First-principles data

## CoAl (R-3m), (11-20) surface, 5.4 Å film
PBEsol results
net moment: 0.37 μB/atom

## ruthenium iridium silicide (RuIrSi₂) (P4/mmm, no. 123)
PBEsol results
remark: without LO-TO splitting
top optical phonon: 419 cm-1

## ordered SnS₀.₅Te₀.₅(010) surface (Cm, no. 8), thickness t = 8.5 Å
PBEsol results
mean distance to the nearest neighbour: 2.723 Å
distance between the film's outermost nuclei: 6.524 Å
shortest distance between two atoms: 2.634 Å

## ordered FeSe₀.₅Te₀.₅(11-20) surface (P-6m2, no. 187), thickness t = 6.0 Å
WC results
remark: doubtful: it includes the strain energy of another functional's geometry
surface energy: 0.87 J/m2

## TaVRu2 (P4/mmm), (110) surface, 8.3 Å film
LDA results
density of states within about 0.2 eV of the Fermi level: 1.107 states/eV per atom

## NaHF₂ (I4/mcm, no. 140), neutral Hᵢ, cell size N_atoms = 32
r2SCAN results
largest shift of a host atom: 0.348 Å

## Ga₃PSb₂ (Imm2, no. 44)
SCAN results
remark: doubtful: it includes the strain energy of another functional's geometry
energy of formation: -0.22 eV/atom

## lanthanum titanium oxide (LaTiO₃) (R-3c, no. 167)
PBEsol results
energy of formation: -3.35 eV/atom